Computed values

Si(100)-(2×1):H with one H bonded to each Si of every dimer, band of the bend of SiH bonded to three Si (16 modes per cell), slab model with a cell area of 1.2 nm²; PBEsol (remark: not checked against measurements; rough, from few k-points); IR band intensity per simulation cell (sum over both field directions parallel to the surface): 4700 km/mol
Q³ α-cristobalite SiO2(101) surface (4.9 SiOH nm⁻²), band of the Si-O stretch of OH bonded to Si (mixed with the bend of OH bonded to Si; motion of the slab's own bonds; 3 modes per cell) at the reacting site before the step Hf-O-H* + HfCl4 → Hf-O-HfCl3* + HCl (earlier: HfCl4 binds at O-H and loses Cl as HCl, then H2O replaces the grafted group's Cl with OH, releasing HCl (three times)), slab model with a cell area of 1.6 nm²; r2SCAN+rVV10 (remark: not checked against measurements); infrared intensity I⊥ (per cell, field perpendicular to the surface plane): 310 km/mol